First-principles data

[r2SCAN] orthorhombic ZrHf3CN3 (space group Amm2): ΔEf = -1.75 eV atom⁻¹
[r²SCAN+D3(BJ)-ATM] monoclinic AgNCO (space group P21/m), uniaxial strain ε = -1.5% along [100]: calculated Eg^dir = 3.507 eV
[PET-MAD-S 1.6 (machine-learned potential)] monoclinic ordered ZrSi0.75Ge0.25 (space group Pm): transverse acoustic velocity vT in polycrystalline form = 3.709 km s⁻¹, θD^el = 466.8 K
[PBEsol] hexagonal BaMgCO3F2 (space group P63/m): average volume per atom = 12.3 A^3/atom
[r2SCAN] SrNiGaGe2 (space group I4mm): theoretical density = 6.297 g/cm^3, average nearest-neighbor distance = 2.557 Å, lattice parameter a = 4.360 Å, unit cell dimension c = 10.03 Å, average distance from the Ga site to its 5 nearest neighbors = 2.657 Å
[LDA] monoclinic ordered Sc0.5Al0.5BN2 (space group Pm): average volume per atom = 8.5 A^3/atom
[HSE06] Na2Ag3F4Br (space group Cm) (remark: doubtful: the cell and its end members may not have kept one structure): Ag5F4Br–Na5F4Br mixing energy (I4/m endmembers as reference) = -2.750 meV/atom
[SevenNet-0 (machine-learned potential)] monoclinic Ba6BiSb2Br3 (space group C2/m): G_Hill = 16.12 GPa, Young's modulus (Voigt–Reuss–Hill average) = 42.65 GPa, maximum zone-centre vibrational frequency of the computational cell = 135.6 cm^-1, Ba2SbBr–Ba2BiBr mixing energy (R-3m endmembers as reference) = 0.154 meV/atom, Voigt-Reuss-Hill Poisson ratio ν_VRH = 0.323, polycrystalline longitudinal sound velocity = 3.515 km s⁻¹
[HSE06+BSE] orthorhombic SiO2 (space group C2221), pressure: 6 GPa: lowest direct exciton binding energy = 1.117 eV, index of refraction at 589 nm (excitons included) = 1.628; vs experimental value: SiO2 (quartz, P3121) at ambient pressure: refractive index 1.553 (at 589.3 nm, 293 K); SiO2 (α-quartz, P3121) at ambient pressure: exciton binding energy 0.6 eV (single crystal, approximate, absorption edge minus first exciton peak)
[AK13] ilmenite-type CaPbO3: direction-averaged optical dielectric constant = 4.203, long-wavelength index of refraction (isotropic average) = 2.050, optical birefringence (extraordinary minus ordinary) = -0.205
[LDA] orthorhombic ScGe2NbO6 (space group Amm2) (remark: doubtful): electron effective mass m* = 0.55 mₑ
[HSE06+D3(BJ)] orthorhombic BiInS3 (space group Cmc21): lowest ω_opt(Γ) (< 0 if imaginary) = 26.41 cm^-1
[PET-OMat-S (machine-learned potential)] Ba4ZnCuO6 (space group C2/m): average volume per atom = 18.0 A^3/atom
[r2SCAN] monoclinic ordered In0.2Ga0.6Al0.2P (space group Cm): theoretical density = 3.939 g/cm^3, average nearest-neighbor distance = 2.378 Å, lattice parameter a = 20.38 Å, unit-cell parameter b = 3.916 Å, unit cell dimension c = 5.554 Å, angle between the a and c axes of the conventional cell = 105.8 degrees
[PET-OMat-S (machine-learned potential)] tetragonal CsZn4BiAs2 (space group P4/mmm) (remark: without LO-TO splitting): highest phonon wavenumber at q = 0 (without LO–TO splitting) = 205 cm^-1
[SCAN] cubic K3TlBr4 (space group Pm-3m) (remark: doubtful: it includes the strain energy of another functional's geometry): KBr–TlBr mixing energy (Fm-3m endmembers as reference) = -2.692 meV/atom